r2SCAN+U gives Cr3NiO6 in #146 a ρ_calc of 5.36 g/cc, a decomposition energy ΔEd (compound minus competing phases) of 29 meV per atom and a DOS(EF) of 0.20 per eV per atom.
r2SCAN+U+rVV10 gives sodium hexachlorotitanate(III) in #14 a mean atomic volume of 22.4 Å³ per atom.